Q: What does PBEsol give for Sr3In4Pb (Cmcm) (r2SCAN structure, axes a < b < c)?
A: The areal ballistic conductance for transport normal to the (001) plane is 0.0959 ×10¹⁵ S/m², the areal ballistic conductance for transport normal to the (100) plane is 0.148 ×10¹⁵ S/m², the areal ballistic conductance for transport normal to the (010) plane is 0.111 ×10¹⁵ S/m², the areal ballistic conductance for transport normal to the (110) plane is 0.143 ×10¹⁵ S/m², the areal ballistic conductance for transport normal to the (101) plane is 0.146 ×10¹⁵ S/m² and the areal ballistic conductance for transport normal to the (011) plane is 0.109 ×10¹⁵ S/m².

Q: What does PBEsol give for La6Pd13Zn4 (Im-3m) (r2SCAN structure)?
A: The areal ballistic conductance for transport normal to the (001) plane is 0.258 ×10¹⁵ S/m², the areal ballistic conductance for transport normal to the (110) plane is 0.264 ×10¹⁵ S/m² and the areal ballistic conductance for transport normal to the (111) plane is 0.266 ×10¹⁵ S/m².

Task: estimate the LAK result for L12 ScIr$_{3}$ (remark: not checked against measurements).
Answer: areal ballistic conductance for transport normal to the (001) plane 1.19 ×10¹⁵ S/m², areal ballistic conductance for transport normal to the (110) plane 1.18 ×10¹⁵ S/m², areal ballistic conductance for transport normal to the (111) plane 1.17 ×10¹⁵ S/m² and average Sharvin conductance per unit area over all plane orientations 1.18 ×10¹⁵ S/m²

Q: What does r²SCAN give for LaPt (No. 63) (relaxed using the r2SCAN functional, a the shortest axis and b the longest)?
A: The areal ballistic conductance for transport normal to the (001) plane is 0.796 ×10¹⁵ S/m², the areal ballistic conductance for transport normal to the (100) plane is 0.625 ×10¹⁵ S/m², the areal ballistic conductance for transport normal to the (010) plane is 0.549 ×10¹⁵ S/m², the areal ballistic conductance for transport normal to the (110) plane is 0.635 ×10¹⁵ S/m², the areal ballistic conductance for transport normal to the (101) plane is 0.741 ×10¹⁵ S/m² and the areal ballistic conductance for transport normal to the (011) plane is 0.762 ×10¹⁵ S/m².

Q: What does LAK give for Ca (No. 229) (remark: not checked against measurements; the lattice has imaginary phonons at 295 K in one or more functionals)?
A: The areal ballistic conductance for transport normal to the (001) plane is 0.715 ×10¹⁵ S/m², the areal ballistic conductance for transport normal to the (110) plane is 0.698 ×10¹⁵ S/m², the areal ballistic conductance for transport normal to the (111) plane is 0.675 ×10¹⁵ S/m² and the average Sharvin conductance per unit area over all plane orientations is 0.698 ×10¹⁵ S/m².

Task: estimate the LAK result for cuprostibite (Cu$_{2}$Sb) (r2SCAN-relaxed structure).
Answer: areal ballistic conductance for transport normal to the (001) plane 0.544 ×10¹⁵ S/m², areal ballistic conductance for transport normal to the (100) plane 0.691 ×10¹⁵ S/m², areal ballistic conductance for transport normal to the (110) plane 0.679 ×10¹⁵ S/m², areal ballistic conductance for transport normal to the (101) plane 0.642 ×10¹⁵ S/m² and areal ballistic conductance for transport normal to the (111) plane 0.649 ×10¹⁵ S/m²

Task: estimate the HSE06 result for hexagonal Laves phase LaOs$_{2}$ (r2SCAN-relaxed structure).
Answer: areal ballistic conductance for transport normal to the (0001) plane 0.433 ×10¹⁵ S/m², areal ballistic conductance for transport normal to the (10-10) plane 0.565 ×10¹⁵ S/m², areal ballistic conductance for transport normal to the (11-20) plane 0.571 ×10¹⁵ S/m² and areal ballistic conductance for transport normal to the (10-11) plane 0.560 ×10¹⁵ S/m²

Task: estimate the r2SCAN+SOC result for PtCd (P4/mmm) (r2SCAN structure).
Answer: areal ballistic conductance for transport normal to the (001) plane 0.734 ×10¹⁵ S/m², areal ballistic conductance for transport normal to the (100) plane 0.632 ×10¹⁵ S/m², areal ballistic conductance for transport normal to the (110) plane 0.572 ×10¹⁵ S/m², areal ballistic conductance for transport normal to the (101) plane 0.644 ×10¹⁵ S/m² and areal ballistic conductance for transport normal to the (111) plane 0.614 ×10¹⁵ S/m²

Q: What does PBEsol give for La$_{2}$MgCu$_{2}$ (No. 127) (r2SCAN-relaxed structure)?
A: The areal ballistic conductance for transport normal to the (001) plane is 0.468 ×10¹⁵ S/m², the areal ballistic conductance for transport normal to the (100) plane is 0.470 ×10¹⁵ S/m², the areal ballistic conductance for transport normal to the (110) plane is 0.457 ×10¹⁵ S/m², the areal ballistic conductance for transport normal to the (101) plane is 0.482 ×10¹⁵ S/m² and the areal ballistic conductance for transport normal to the (111) plane is 0.485 ×10¹⁵ S/m².

Task: estimate the TASK result for Ca$_{2}$MgPd$_{2}$ (No. 71) (remark: not checked against measurements).
Answer: areal ballistic conductance for transport normal to the (111) plane 0.559 ×10¹⁵ S/m² and average Sharvin conductance per unit area over all plane orientations 0.529 ×10¹⁵ S/m²

Task: estimate the LAK result for YPdGa$_{2}$ (No. 63) (relaxed using the r2SCAN functional, a the shortest axis and b the longest).
Answer: areal ballistic conductance for transport normal to the (111) plane 0.495 ×10¹⁵ S/m²

Task: estimate the PBEsol result for YPdIn (P-62m) (r2SCAN structure).
Answer: areal ballistic conductance for transport normal to the (0001) plane 0.599 ×10¹⁵ S/m², areal ballistic conductance for transport normal to the (10-10) plane 0.352 ×10¹⁵ S/m², areal ballistic conductance for transport normal to the (11-20) plane 0.352 ×10¹⁵ S/m² and areal ballistic conductance for transport normal to the (10-11) plane 0.591 ×10¹⁵ S/m²